{"compound": "alpha-beryllia", "system": "silicon in an interstitial position (Si(i)), dopant-favourable growth limit, μ_Si − μ_Si(elemental) = 0 eV", "method": "r2SCAN with HSE06 band edges", "remark": "a lower state may be missing; an unsure finite-size correction; not checked against measurements", "formation energy with Fermi level at valence band top (charge +4) [eV]": -7.00, "formation energy with Fermi level at valence band top (charge +3) [eV]": -3.05, "formation energy with Fermi level at valence band top (charge +2) [eV]": 0.70, "formation energy with Fermi level in mid gap [eV]": 10.26}
{"compound": "Y3Al5O12 garnet", "system": "magnesium in an interstitial position (Mg(i)), dopant-favourable growth limit, μ_Mg − μ_Mg(elemental) = -0.41 eV", "method": "r2SCAN with HSE06 band edges", "remark": "a lower state may be missing; not checked against measurements", "formation energy with Fermi level at valence band top (charge +2) [eV]": -5.13, "formation energy with Fermi level in mid gap [eV]": 1.13}
{"compound": "anatase titania", "system": "copper in an interstitial position (Cu(i)), dopant-favourable growth limit, μ_Cu − μ_Cu(elemental) = 0 eV", "method": "r2SCAN with HSE06 band edges", "remark": "a lower state may be missing; not checked against measurements", "formation energy with Fermi level at valence band top (charge +3) [eV]": -5.88, "formation energy with Fermi level at valence band top (charge +2) [eV]": -4.38, "formation energy with Fermi level at valence band top (charge +1) [eV]": -1.65, "formation energy with Fermi level in mid gap [eV]": -0.75}
{"compound": "zircon-type hafnium orthosilicate", "system": "carbon-on-oxygen substitution (C(O)), chemical potentials referenced to the elemental phases", "method": "DFT-HSE06", "remark": "an unsure finite-size correction; not checked against measurements", "formation energy with Fermi level at valence band top (charge +6) [eV]": -5.05}